the monoclinic Al1 As1 Ga2 Se3(010) surface [#8] (5.8 Å thick film) was studied in r2SCAN+D3(BJ)-ATM (remark: doubtful: the cell's symmetry or starting geometry may have kept it from a lower structure), where its CBM depth below vacuum equals 4.4 eV.
Within DFT-r2SCAN, the orthorhombic Al5 As3 Sb2(010) surface [#44] (10.4 Å thick film) is found to have a CBM depth below vacuum of 4.4 eV.
the trigonal Cd1 Cl6 Sb1 Tl1(11-20) surface [#149] (13.7 Å thick film) was studied in DFT-r2SCAN, where its CBM depth below vacuum equals 3.3 eV.
the rhombohedral Al1 P3(0001) surface [#166] (9.1 Å thick film) was studied in DFT-r2SCAN, where its CBM depth below vacuum equals 5.1 eV.
the trigonal Al1 Ga1 N1 P1(11-20) surface [#156] (7.0 Å thick film) was studied in HSE06+D3(BJ), where its CBM depth below vacuum equals 3.8 eV.
The (100) surface of Cd4HgTe5 [I-4m2] (9.2 Å film) was studied in DFT-PBEsol, where its CBM depth below vacuum equals 4.0 eV.
Within HSE06+D3, an ultrathin sheet of orthorhombic Si1 Te1 [#36] (1L) is found to have a CBM depth below vacuum of 3.7 eV.
the monoclinic As3 In5 P2(100) surface [#5] (14.2 Å thick film) was studied in DFT-HSE06, where its CBM depth below vacuum equals 3.5 eV.
The (101) surface of Ba3Ni2O6 [I4/mmm] (7.6 Å film) was studied in DFT-r2SCAN, where its CBM depth below vacuum equals 4.2 eV.
the tetragonal Cl5 Cs2 Mo1 O1(100) surface [#107] (3.6 Å thick film) was studied in r2SCAN+D3(BJ), where its CBM depth below vacuum equals 4.0 eV.
Within DFT-r2SCAN, the orthorhombic Mg1 O3 V1(110) surface [#63] (18.6 Å thick film) is found to have a CBM depth below vacuum of 3.1 eV.
the orthorhombic Se1 Te1(010) surface [#19] (6.6 Å thick film) was studied in DFT-r2SCAN, where its CBM depth below vacuum equals 4.2 eV.
the monoclinic Pb2 Se3 Tl2(110) surface [#12] (4.1 Å thick film) was studied in HISS, where its CBM depth below vacuum equals 3.2 eV.
the monoclinic F4 O2 Rb2 Te1(110) surface [#12] (10.4 Å thick film) was studied in DFT-HSE06, where its CBM depth below vacuum equals 1.7 eV.
An As atom occupying a Se lattice site in a sheet of Hg1 Se2 Te1 (substituted fraction x = 1/24) was studied in DFT-r2SCAN, where its CBM depth below vacuum equals 5.4 eV.
The (100) surface of Mg5STe4 [I-4m2] (6.7 Å film) was studied in DFT-HSE06 (remark: doubtful: the cells may differ in a second way, such as a distortion that only some of them made, so their differences needn't come from the stated change), where its CBM depth below vacuum equals 3.1 eV.